Q: What does HSE06 ΔSCF on r2SCAN+rVV10 geometries give for a C atom (in C3H9OSi; bonded to 2 H, O and C) of the adsorbed product of the step O-H* + SiHMe(OEt)2 → O-SiHMe(OEt)* + EtOH on amorphous SiO<sub>2</sub> with 4.1 OH groups/nm² (coverage 0.69 per nm²) (remark: its lab check passed, but had no case like this; one small patch, and a learned potential made the glass; the surface is metastable, as it has a lower form; the product may have lower forms)?
A: The C 1s core ionization energy (relative to the vacuum level of the surface with no adsorbate, calibrated using one experimental peak) is 292.18 eV.